| crystal | functional | remark | interface separation energy [J/m2] |
|---|---|---|---|
| I4/mcm Hf2Ge(211) on P42/mnm SnO2(100) | r²SCAN+rVV10 | this method failed a lab check: work of separation | 3.93 |